DFT results

Within r2SCAN, Ca1 Mg1 Se4 Zn2 (Amm2) (remark: doubtful: the cell and its end members may not have kept one structure) is found to have a ΔH_mix relative to MgZnSe2 (Cmmm) and CaZnSe2 (Cmmm) of 16.18 meV/atom.